Calculated properties

Within r2SCAN+rVV10, the reaction C2H5S* → C2H4 + S* + H* at a full inhibitor layer of diethyl sulfide (bound by Et2S → C2H5S* + C2H5*; 2.2 per nm²) on bare TiN(100) (1.78 nm² cell) is found to have a length of the H-N bond created by the reaction, measured in the product of 1.05 Å.